Calculated properties

Within HSE, the Ni(2p3/2) photoemission peak of low-temperature orthorhombic La2NiO4 is found to have a binding energy relative to the valence band maximum of 851.22 eV.
Within r2SCAN+rVV10, BaSrMgBi2 (Cmc21) (remark: without LO-TO splitting) is found to have a highest Γ-point phonon frequency of 230 cm⁻¹.
LuAgSn (P-62m) was studied in r²SCAN, where its ρ(300 K) equals 46.0 micro-ohm cm.
Within HSE06 + SOC, n-type carriers in BeZnSn2As4 (I-42m) is found to have a peak relaxation-time-normalized power factor at 300 K of 4.2 ×10¹⁰ W/(m K² s), a peak relaxation-time-normalized power factor at 600 K of 16 ×10¹⁰ W/(m K² s) and a peak relaxation-time-normalized power factor at 900 K of 32 ×10¹⁰ W/(m K² s).
Within r²SCAN, Mg2SnGeN4 (Pmn21) is found to have an εs of 9.2.
Within r²SCAN, SrRhSbO6 (P312) (remark: has imaginary modes) is found to have a largest imaginary phonon frequency of -48 cm⁻¹.
Within HSE06 + SOC, KAg2SbS4 (I-42m) is found to have an intrinsic conductivity per unit relaxation time (σ/τ) at T = 600 K of 1e-05 ×10¹⁸ per Ω m s and an intrinsic conductivity per unit relaxation time (σ/τ) at T = 900 K of 0.0012 ×10¹⁸ per Ω m s.
CaZnOSe (P63mc) was studied in r²SCAN, where its optical dielectric constant equals 4.89, its lattice contribution to the static dielectric constant equals 6.17, its RI equals 2.21, its optical anisotropy Δn equals 0.198, its sub-bandgap reflectance equals 0.142 and its αel equals 10.1 Å³ per formula unit.
Within r2SCAN + SOC, free holes in CaBe2As2 (P-3m1) (remark: The undoped crystal's own electrons and holes change the coefficient by 10 μV/K or more up to 10¹⁸ per cm³ at 900 K, and the second set's often at heavier doping and lower temperature too. Those values hang on the gap, and on giving electrons and holes the same relaxation time. r2SCAN usually makes a gap too narrow. HSE06 gives these bands a gap of 1.14 eV) is found to have a maximum PF/τ at 300 K with a Seebeck coefficient of at least 100 μV/K in magnitude of 2.7 ×10¹⁰ W/(m K² s) and a maximum PF/τ at 600 K with a Seebeck coefficient of at least 100 μV/K in magnitude of 13 ×10¹⁰ W/(m K² s).
MnFe2F6 (P42/mnm) was studied in r2SCAN+U, where its magnetization M equals 0.00 μB per atom.
Sr2Cu(BO3)2 (C2/m) (at 600 K) was studied in r²SCAN, where its median group velocity of heat-carrying phonons along the direction of highest thermal conductivity equals 2.4 km s⁻¹ and its median lifetime of phonons carrying heat along the best-conducting direction equals 0.63 ps.
Rh2CoSn (I4/mmm) was studied in r²SCAN, where its average linear thermal expansion coefficient at 100 K equals 13.0 ppm/°C, its average linear thermal expansion coefficient at 200 K equals 18.1 ppm/°C and its average linear thermal expansion coefficient at 300 K equals 19.3 ppm/°C.
Within r²SCAN, Li3AlF6 (Pna21) is found to have a constant-volume specific heat (Cv, 298 K) of 1.20 J/g·K.
GaSiSe (R-3m) (at 600 K) was studied in r2SCAN+rVV10, where its median velocity of phonons carrying heat along the worst-conducting direction equals 1.4 km s⁻¹ and its median lifetime of phonons carrying heat along the worst-conducting direction equals 52 ps.
Within r²SCAN, Zr2NiAs2 (P63/mmc) is found to have a linear strain along a (%) per 1% increase in volume of 0.23 and a percentage lattice strain Δc/c at 1% volume dilatation of 0.53.
Within r²SCAN, SrBiO2Cl (Cmcm) (at 600 K) is found to have a phonon frequency below which 50% of the heat is carried for a grain size of 100 nm of 63 cm⁻¹ and a phonon frequency below which 90% of the heat is carried for a grain size of 100 nm of 410 cm⁻¹.